Computed values

Crystal & Symmetry & Case & Method & Remark & Result & expt. \\
\hline
Al$_5$As$_3$GaP$_3$ & P3m1 & point defect $\mathrm{Zn_{Al}}$ (site 3 of 5), sublattice concentration 1/20 & HSE06+D3(BJ) & doubtful & M$_{tot}$ per cell 0.000 μ_B; largest atomic spin magnetic moment 0.000 μ_B & - \\
SnGeBiSb3Te8 & Cm & - & PBE+D3(BJ) & - & mean bond length at the Bi site for 6-fold coordination 3.124 Å; mean bond length at the Sb site for 6-fold coordination 3.092 Å & - \\
Ta3NbW4 & Pmmm & - & DFT-r2SCAN & - & calculated band-gap energy 0.00 eV & - \\
AlB2-type titanium diboride & - & (11$\bar{2}$0) face, 10.6 Å thick & DFT-PBEsol & - & E$_{surf}$ 4.46 J/m2 & - \\
t-zirconia & - & - & HSE06@PBE & - & calculated lowest direct bandgap 6.157 eV & ZrO2 (tetragonal, P42/nmc): smallest direct gap 5.87 eV (film, nanostructure, 5 nm layers in Al2O3 nanolaminate, Al2O3 absorption subtracted, optical transmission and reflection) \\
ZrNb3B8 & P6/mmm & - & DFT-PBE & - & atomic volume 9.5 Å³/atom & - \\
MgZn3O4 & R3m & (11-20) surface, 8.1 Å film & DFT (LDA) & - & VBM depth below vacuum 6.07 eV & - \\
Ba3SrZr2O8 & Amm2 & - & DFT-r2SCAN & doubtful & effective mass of electrons 0.55 m_0 & - \\
theta-TaN & P-6m2 & neutral N interstitial, 36-atom cell, N-rich & PET-OMAD-S (machine-learned potential) & - & E$_{form}$ 3.89 eV & - \\
Cd$_3$S$_4$Se$_2$Zn$_3$ & P3m1 & - & SevenNet-0 (machine-learned potential) & - & atomic volume 24.3 Å³/atom & - \\
Hf$_2$N$_5$TiZr$_2$ & R3m & point defect $\mathrm{Hf_{Ti}}^{0}$, 40-atom supercell, elemental reference states & DFT-PBEsol & - & E$_{form}$ -0.06 eV & - \\
epsilon-Cu$_3$Sn & Pmmn & (100) face, 4.3 Å thick & DFT-PBE & - & density of states within about 0.2 eV of the Fermi energy 0.513 states/eV per atom & - \\